{"formula": "MgPa2O6", "sg": "C2/c", "case": "element: Mg", "xc": "harmonic phonons in HSE06 (as a correction to r²SCAN's)", "wavenumber of the lowest-lying q = 0 optical phonon at the HSE06 level (negative for an unstable mode) [1/cm]": -97, "HSE06 highest zone-center phonon frequency without the non-analytical correction [1/cm]": 700, "lowest phonon frequency at cell-doubling wavevectors (HSE06, negative if imaginary) [1/cm]": -120, "frequency of the most unstable phonon mode in HSE06 (negative, or 0 if all modes are stable) [1/cm]": -120, "upper limit of the phonon spectrum calculated with HSE06 [1/cm]": 710}